Relaxed structures from a DFT study of As on Ga's site at the Ga core of the 90° Shockley partial in GaP (F-43m)

They can include metastable forms and reference structures, such as a clean host or a free molecule. Learned potentials proposed many of the starting structures, and made any amorphous part.

The defect in the dipole's cell (AsGa287P288), relaxed in r2SCAN:
576
Lattice="18.8726 -18.9398 0.0166 21.1277 18.9398 -0.0294 0 0 15.4207" pbc="T T T"
P 19.645 -16.173 0.026
Ga 21.832 -15.361 0.035
P 15.07 -13.011 0.022
P 21.749 -13.006 0.013
Ga 17.298 -12.218 0.021
P 10.556 -9.861 0.025
P 17.274 -9.852 0.014
Ga 12.798 -9.057 0.006
Ga 19.502 -9.065 0.01
P 19.542 -6.703 0.007
Ga 28.381 -5.959 0.006
Ga 8.26 -5.889 0.017
Ga 15.098 -5.903 0.004
Ga 21.773 -5.914 -0.001
P 34.833 -3.637 -0.003
P 8.177 -3.513 0.016
P 15.225 -3.539 0
Ga 3.66 -2.761 0.028
Ga 17.497 -2.753 0.002
P 17.825 -0.403 0.003
P 36.758 -0.418 -0.011
Ga 1.096 0.407 0.035
Ga 7.6 0.439 0.042
P 34.086 2.712 0.02
P 7.34 2.797 0.004
P 20.339 2.763 -0.005
P 13.821 2.889 0.002
Ga 16.018 3.621 0.001
Ga 22.587 3.56 -0.013
Ga 36.304 3.562 0.007
P 22.687 5.923 -0.005
P 29.433 5.859 0.017
P 16.077 5.961 0
Ga 18.287 6.732 -0.004
Ga 24.931 6.696 -0.003
Ga 31.678 6.679 0.002
P 11.673 9.058 -0.016
P 18.296 9.084 0
P 24.957 9.068 -0.002
Ga 13.884 9.827 0.015
Ga 20.509 9.869 -0.004
Ga 27.193 9.854 0.004
P 13.852 12.166 0.045
P 20.467 12.229 -0.003
P 27.164 12.232 -0.004
Ga 16.049 12.959 -0.007
Ga 22.681 13.016 -0.005
P 22.577 15.379 -0.008
Ga 18.125 16.153 -0.007
P 3.36 -0.397 0.062
Ga 29.43 3.462 0.05
Ga 30.67 -2.892 0.175
Ga 13.401 0.592 0.242
P 31.277 -0.602 0.695
Ga 11.184 0.597 1.329
P 33.312 -0.593 1.684
P 11.776 -3.434 1.802
P 27.674 -0.463 1.808
P 10.561 2.834 1.844
P 18.427 -13.01 1.944
P 25.044 -12.977 1.919
Ga 13.906 -12.257 1.949
Ga 20.639 -12.217 1.941
P 13.906 -9.866 1.94
P 20.611 -9.86 1.933
P 27.219 -9.855 1.914
Ga 16.149 -9.069 1.943
Ga 22.826 -9.071 1.928
Ga 29.442 -9.132 1.924
P 29.43 -6.806 1.924
P 16.192 -6.694 1.944
P 22.856 -6.715 1.924
P 9.447 -6.63 1.942
Ga 18.44 -5.912 1.935
Ga 25.074 -5.935 1.917
Ga 11.708 -5.827 1.881
P 25.164 -3.576 1.906
P 18.568 -3.547 1.938
Ga 33.75 -2.913 1.938
Ga 27.383 -2.822 1.91
Ga 14.131 -2.697 1.908
Ga 20.821 -2.749 1.92
P 21.143 -0.396 1.903
Ga 23.417 0.401 1.852
Ga 37.768 0.41 1.923
P 4.069 2.767 1.933
P 17.047 2.769 1.928
P 23.704 2.755 1.903
Ga 32.833 3.42 1.936
Ga 25.993 3.505 1.908
Ga 6.228 3.624 1.918
Ga 19.267 3.565 1.927
Ga 12.728 3.684 1.907
P 32.791 5.834 1.925
P 19.363 5.926 1.927
P 26.059 5.887 1.916
P 12.772 6.004 1.926
Ga 14.99 6.731 1.931
Ga 21.588 6.715 1.926
Ga 8.368 6.755 1.884
P 14.987 9.068 1.941
P 21.614 9.08 1.927
P 28.334 9.063 1.932
Ga 17.191 9.859 1.932
Ga 23.842 9.866 1.927
P 17.145 12.209 1.936
P 23.81 12.235 1.927
Ga 19.344 13.006 1.927
Ga 26.037 13.033 1.93
P 19.234 15.364 1.923
Ga 21.425 16.168 1.918
P 21.134 18.532 1.914
P 16.326 -16.17 1.954
Ga 18.534 -15.368 1.954
Ga 9.437 -9.034 1.953
Ga 31.63 -6.056 2.017
P 4.826 -3.536 1.959
Ga 7.053 -2.695 1.987
P 14.638 -0.381 1.983
Ga 4.455 0.416 1.992
Ga 16.838 0.406 1.955
P 30.485 2.651 2.027
Ga 28.314 6.666 1.951
P 31.59 -3.728 2.122
P 6.743 -0.331 2.081
Ga 29.836 0.352 2.273
P 11.323 -0.356 3.536
Ga 26.624 0.346 3.741
Ga 26.114 -9.105 3.846
P 26.112 -6.771 3.847
P 12.811 -6.633 3.841
Ga 28.334 -6.081 3.849
P 28.327 -3.767 3.827
P 21.889 -3.561 3.844
Ga 24.118 -2.769 3.835
Ga 10.749 -2.649 3.776
P 24.395 -0.414 3.815
P 36.611 -0.412 3.787
Ga 34.306 0.377 3.79
P 34.049 2.734 3.848
P 13.751 2.77 3.817
P 20.355 2.761 3.848
P 7.287 2.883 3.845
Ga 36.289 3.546 3.84
Ga 22.605 3.55 3.84
Ga 9.479 3.668 3.784
P 22.701 5.919 3.846
P 9.472 5.999 3.797
Ga 24.947 6.699 3.847
Ga 11.679 6.753 3.849
P 11.668 9.08 3.849
P 24.979 9.079 3.848
P 27.218 12.282 3.85
P 22.549 15.369 3.848
Ga 18.112 16.17 3.844
P 19.644 -16.175 3.88
Ga 21.84 -15.372 3.878
P 15.064 -13.025 3.872
P 21.742 -13.018 3.867
Ga 17.293 -12.23 3.869
Ga 23.942 -12.223 3.861
P 10.556 -9.865 3.875
P 17.274 -9.863 3.865
P 23.907 -9.877 3.857
Ga 19.502 -9.074 3.861
Ga 12.789 -9.03 3.86
P 19.542 -6.712 3.857
Ga 15.078 -5.874 3.869
Ga 21.77 -5.921 3.851
Ga 8.332 -5.783 3.877
P 34.823 -3.605 3.896
P 15.178 -3.502 3.878
P 8.355 -3.361 3.879
Ga 3.626 -2.77 3.874
Ga 17.473 -2.736 3.864
P 3.301 -0.408 3.867
P 17.826 -0.388 3.913
Ga 1.062 0.403 3.864
Ga 13.536 0.394 3.892
Ga 20.087 0.404 3.861
P 27.083 2.695 3.854
Ga 15.962 3.557 3.85
P 16.05 5.916 3.858
P 29.425 5.859 3.9
Ga 18.263 6.708 3.855
Ga 31.677 6.671 3.859
P 18.281 9.066 3.86
Ga 13.888 9.814 3.876
Ga 20.495 9.859 3.855
Ga 27.219 9.887 3.857
P 13.862 12.142 3.91
P 20.451 12.22 3.857
Ga 16.039 12.981 3.87
Ga 22.664 13.007 3.851
Ga 30.451 -2.913 4.035
Ga 29.409 3.465 3.954
Ga 7.737 0.581 4.104
P 29.895 -0.606 4.463
Ga 9.953 0.583 5.168
P 27.841 -0.613 5.5
P 10.531 2.825 5.685
Ga 12.735 3.589 5.748
Ga 8.371 6.741 5.735
P 16.29 -16.178 5.805
Ga 18.507 -15.382 5.801
P 18.412 -13.02 5.8
P 25.041 -12.984 5.798
Ga 13.941 -12.217 5.801
Ga 20.627 -12.227 5.793
P 20.599 -9.869 5.791
P 27.217 -9.865 5.772
P 13.923 -9.839 5.785
Ga 16.162 -9.06 5.79
Ga 22.815 -9.084 5.785
Ga 29.435 -9.115 5.791
Ga 9.438 -9.041 5.805
P 29.417 -6.791 5.798
P 16.203 -6.694 5.784
P 22.839 -6.729 5.782
P 9.447 -6.637 5.802
Ga 25.056 -5.959 5.776
Ga 31.621 -6.027 5.842
Ga 18.448 -5.912 5.784
Ga 11.703 -5.824 5.786
P 4.799 -3.564 5.789
P 18.577 -3.552 5.779
P 25.13 -3.607 5.768
P 11.758 -3.427 5.783
Ga 27.353 -2.92 5.753
Ga 20.827 -2.756 5.776
Ga 33.699 -2.805 5.815
Ga 7.011 -2.711 5.784
Ga 14.084 -2.679 5.826
P 21.147 -0.404 5.782
P 33.431 -0.446 5.77
Ga 4.289 0.406 5.819
Ga 16.69 0.41 5.834
Ga 23.388 0.401 5.769
Ga 37.687 0.395 5.756
P 4.06 2.769 5.79
P 17.029 2.762 5.782
P 23.691 2.756 5.773
Ga 19.262 3.55 5.773
Ga 25.97 3.523 5.77
Ga 32.917 3.538 5.812
Ga 6.232 3.616 5.781
P 12.759 5.938 5.762
P 19.36 5.915 5.778
P 26.052 5.899 5.78
P 32.843 5.912 5.785
Ga 14.97 6.711 5.787
Ga 21.588 6.703 5.774
Ga 28.307 6.68 5.816
P 14.977 9.056 5.805
P 21.612 9.068 5.778
P 28.331 9.071 5.792
Ga 17.181 9.856 5.788
Ga 23.839 9.851 5.776
P 17.136 12.209 5.799
P 23.801 12.218 5.774
Ga 19.333 13.017 5.782
Ga 26.025 13.013 5.77
P 19.219 15.378 5.781
Ga 21.412 16.176 5.773
P 21.1 18.539 5.753
P 31.574 -3.702 5.902
P 6.474 -0.391 5.865
P 14.389 -0.326 5.944
P 30.691 2.705 5.862
Ga 31.258 0.39 6.077
P 9.797 -0.377 7.381
Ga 10.407 -2.677 7.622
P 24.535 -0.414 7.634
Ga 26.896 0.338 7.569
Ga 9.502 3.649 7.615
P 19.627 -16.178 7.731
Ga 21.816 -15.369 7.713
P 15.066 -13.016 7.732
P 21.737 -13.016 7.722
Ga 17.291 -12.222 7.728
Ga 23.935 -12.215 7.717
P 10.558 -9.865 7.735
P 17.27 -9.855 7.723
P 23.907 -9.871 7.717
Ga 12.797 -9.055 7.718
Ga 19.498 -9.068 7.718
Ga 26.117 -9.101 7.701
P 26.115 -6.765 7.706
P 12.837 -6.67 7.694
P 19.538 -6.706 7.717
Ga 28.323 -6.024 7.722
Ga 8.261 -5.888 7.73
Ga 15.098 -5.902 7.714
Ga 21.768 -5.917 7.711
P 28.364 -3.706 7.708
P 21.891 -3.555 7.706
P 34.791 -3.588 7.749
P 8.177 -3.515 7.724
P 15.225 -3.54 7.708
Ga 3.646 -2.765 7.721
Ga 17.498 -2.754 7.711
Ga 24.123 -2.752 7.695
P 17.826 -0.404 7.715
P 36.676 -0.41 7.709
Ga 1.035 0.399 7.731
Ga 7.613 0.413 7.739
Ga 20.066 0.403 7.694
P 27.131 2.704 7.666
P 34.065 2.715 7.731
P 7.346 2.779 7.685
P 20.342 2.759 7.704
P 13.821 2.89 7.702
Ga 16.017 3.618 7.709
Ga 22.592 3.553 7.699
Ga 36.28 3.553 7.717
P 29.441 5.839 7.733
P 22.689 5.917 7.705
P 9.468 5.979 7.657
P 16.076 5.958 7.714
Ga 11.682 6.728 7.683
Ga 18.285 6.732 7.706
Ga 24.935 6.689 7.708
Ga 31.681 6.672 7.721
P 11.669 9.058 7.693
P 18.294 9.083 7.712
P 24.959 9.062 7.708
Ga 13.875 9.843 7.729
Ga 27.195 9.85 7.719
Ga 20.506 9.871 7.704
P 20.46 12.23 7.705
P 27.164 12.227 7.705
Ga 16.021 13.004 7.721
Ga 22.673 13.015 7.7
P 22.563 15.377 7.697
Ga 18.091 16.173 7.709
Ga 30.535 -2.865 7.827
P 30.195 -0.6 7.818
P 3.291 -0.407 7.766
Ga 34.398 0.335 7.795
Ga 29.444 3.429 7.768
P 13.835 12.185 7.764
Ga 13.413 0.593 7.941
Ga 11.178 0.611 8.975
P 11.772 -3.424 9.506
P 10.569 2.84 9.521
P 25.05 -13.01 9.641
Ga 20.629 -12.218 9.645
P 13.908 -9.865 9.65
P 20.604 -9.862 9.644
P 27.22 -9.869 9.625
Ga 22.818 -9.075 9.642
Ga 29.444 -9.131 9.635
P 29.43 -6.806 9.635
P 22.845 -6.722 9.639
P 9.451 -6.638 9.649
Ga 18.44 -5.913 9.646
Ga 25.061 -5.944 9.631
Ga 11.709 -5.822 9.592
P 25.148 -3.59 9.625
P 18.567 -3.548 9.649
Ga 20.819 -2.75 9.632
Ga 27.362 -2.823 9.617
Ga 14.131 -2.705 9.617
P 27.667 -0.476 9.607
P 21.133 -0.397 9.619
Ga 23.407 0.392 9.561
Ga 37.751 0.4 9.626
P 23.706 2.749 9.616
P 4.044 2.783 9.636
P 17.046 2.765 9.636
Ga 26 3.497 9.613
Ga 6.218 3.584 9.566
Ga 19.267 3.561 9.634
Ga 12.737 3.69 9.604
P 32.799 5.831 9.643
P 19.364 5.922 9.633
P 26.062 5.881 9.627
P 12.77 6.008 9.63
Ga 8.373 6.739 9.582
Ga 14.988 6.737 9.639
Ga 21.589 6.715 9.631
P 14.983 9.075 9.65
P 21.615 9.08 9.633
P 28.337 9.052 9.645
Ga 17.186 9.866 9.638
Ga 23.843 9.867 9.632
P 17.139 12.215 9.639
P 23.811 12.239 9.631
Ga 19.337 13.012 9.633
Ga 26.039 13.034 9.632
P 19.226 15.366 9.627
Ga 21.415 16.167 9.621
P 21.113 18.529 9.621
P 16.314 -16.173 9.663
Ga 18.518 -15.369 9.658
P 18.42 -13.01 9.654
Ga 13.908 -12.257 9.661
Ga 16.149 -9.069 9.653
Ga 9.44 -9.043 9.664
P 16.192 -6.695 9.654
Ga 31.607 -5.961 9.712
P 4.822 -3.526 9.662
Ga 7.063 -2.733 9.7
Ga 33.725 -2.713 9.68
P 14.628 -0.387 9.694
P 33.24 -0.434 9.667
Ga 4.345 0.44 9.69
Ga 16.834 0.403 9.668
P 30.529 2.621 9.741
Ga 32.856 3.412 9.668
Ga 28.322 6.648 9.663
P 31.571 -3.62 9.781
P 6.655 -0.331 9.79
Ga 29.981 0.286 9.926
P 11.277 -0.35 11.235
Ga 34.472 0.36 11.439
P 12.813 -6.636 11.549
P 28.329 -3.77 11.533
Ga 24.112 -2.773 11.548
Ga 10.758 -2.664 11.49
P 24.362 -0.417 11.54
Ga 26.572 0.359 11.452
P 13.747 2.773 11.523
Ga 9.513 3.642 11.454
Ga 22.601 3.553 11.544
P 9.462 5.975 11.51
Ga 24.945 6.703 11.549
P 19.636 -16.17 11.587
Ga 21.823 -15.351 11.583
P 15.076 -13.015 11.584
P 21.736 -13.005 11.576
Ga 17.298 -12.221 11.581
Ga 23.94 -12.228 11.566
P 10.557 -9.872 11.588
P 17.276 -9.858 11.576
P 23.909 -9.881 11.566
Ga 19.502 -9.071 11.573
Ga 26.117 -9.109 11.554
Ga 12.789 -9.035 11.569
P 26.115 -6.776 11.557
P 19.541 -6.711 11.57
Ga 28.336 -6.081 11.557
Ga 15.08 -5.878 11.58
Ga 21.767 -5.918 11.564
Ga 8.335 -5.81 11.583
P 21.884 -3.56 11.56
P 34.832 -3.597 11.573
P 15.178 -3.505 11.588
P 8.369 -3.375 11.582
Ga 3.625 -2.772 11.58
Ga 17.473 -2.739 11.575
P 3.275 -0.41 11.578
P 17.818 -0.39 11.627
P 36.732 -0.406 11.567
Ga 1.042 0.408 11.567
Ga 13.533 0.401 11.597
Ga 20.077 0.405 11.572
P 27.08 2.693 11.57
P 34.086 2.725 11.579
P 20.352 2.762 11.558
P 7.288 2.854 11.562
Ga 15.967 3.557 11.558
Ga 36.297 3.559 11.559
P 29.433 5.829 11.614
P 16.049 5.916 11.564
P 22.7 5.922 11.553
Ga 11.677 6.745 11.556
Ga 18.266 6.705 11.56
Ga 31.68 6.662 11.569
P 11.663 9.075 11.561
P 18.284 9.062 11.561
P 24.978 9.084 11.555
Ga 13.879 9.838 11.576
Ga 20.497 9.859 11.561
Ga 27.219 9.885 11.563
P 13.852 12.175 11.595
P 20.454 12.219 11.559
P 27.216 12.284 11.556
Ga 16.039 12.996 11.569
Ga 22.666 13.007 11.557
P 22.55 15.369 11.552
Ga 18.125 16.174 11.559
Ga 30.452 -2.906 11.74
As 7.746 0.557 11.719
Ga 29.425 3.418 11.656
P 29.913 -0.611 12.285
Ga 10.326 0.603 13.096
P 27.833 -0.605 13.189
Ga 27.361 -2.907 13.444
P 33.502 -0.442 13.417
P 10.529 2.882 13.415
P 16.313 -16.171 13.522
Ga 18.522 -15.37 13.52
P 18.42 -13.01 13.512
P 25.049 -12.993 13.496
Ga 13.943 -12.218 13.508
Ga 20.631 -12.218 13.51
P 20.605 -9.861 13.503
P 27.224 -9.863 13.481
P 13.923 -9.841 13.496
Ga 16.162 -9.061 13.502
Ga 22.82 -9.075 13.492
Ga 29.44 -9.109 13.506
Ga 9.438 -9.046 13.513
P 29.434 -6.778 13.505
P 16.203 -6.695 13.496
P 22.847 -6.722 13.491
P 9.448 -6.641 13.513
Ga 25.066 -5.956 13.485
Ga 31.641 -6.021 13.55
Ga 18.447 -5.913 13.497
Ga 11.707 -5.836 13.495
P 18.574 -3.553 13.492
P 25.143 -3.606 13.48
P 4.811 -3.54 13.5
P 11.765 -3.435 13.492
Ga 20.822 -2.754 13.488
Ga 33.747 -2.807 13.493
Ga 7.043 -2.735 13.474
Ga 14.092 -2.679 13.536
P 21.131 -0.401 13.496
P 6.505 -0.347 13.492
Ga 4.269 0.441 13.5
Ga 16.685 0.413 13.546
Ga 23.36 0.414 13.472
Ga 37.794 0.41 13.479
P 4.047 2.791 13.496
P 17.027 2.764 13.492
P 23.683 2.765 13.481
Ga 25.958 3.542 13.464
Ga 32.941 3.53 13.513
Ga 6.22 3.607 13.54
Ga 12.775 3.608 13.465
Ga 19.261 3.553 13.483
P 12.759 5.949 13.475
P 19.361 5.918 13.487
P 26.047 5.912 13.486
P 32.844 5.905 13.499
Ga 8.377 6.739 13.453
Ga 14.976 6.717 13.491
Ga 21.589 6.708 13.481
Ga 28.305 6.68 13.511
P 14.977 9.062 13.501
P 21.615 9.074 13.486
P 28.33 9.071 13.497
Ga 17.187 9.846 13.489
Ga 23.843 9.859 13.484
P 17.149 12.195 13.486
P 23.809 12.23 13.483
Ga 19.345 13.007 13.49
Ga 26.036 13.024 13.482
P 19.241 15.365 13.486
Ga 21.431 16.172 13.487
P 21.167 18.54 13.491
P 31.611 -3.685 13.605
P 30.705 2.684 13.607
P 14.377 -0.323 13.654
Ga 31.333 0.379 13.872
P 9.786 -0.403 15.134
Ga 26.845 0.378 15.239
Ga 10.421 -2.72 15.339
P 24.53 -0.407 15.324
Ga 34.539 0.36 15.33
Ga 23.946 -12.194 15.424
P 23.926 -9.846 15.417
Ga 26.14 -9.068 15.409
P 12.839 -6.674 15.405
P 26.161 -6.719 15.413
P 21.895 -3.551 15.415
P 28.444 -3.598 15.413
Ga 24.13 -2.754 15.398
Ga 20.06 0.408 15.408
P 27.116 2.728 15.365
Ga 9.497 3.661 15.382
P 9.469 5.987 15.378
Ga 11.685 6.729 15.405
